Simulation summary

Crystal  Symmetry  Method  Mass density [g/cm3]  Mean NN distance [Å]  a-axis length [Å]  c lattice constant [Å]  Mean Ge-site bond distance (CN = 4) [Å]
tetragonal Pb3GeS2Te2  P4/mmm  PBE  7.059  3.023  4.361  12.54  3.010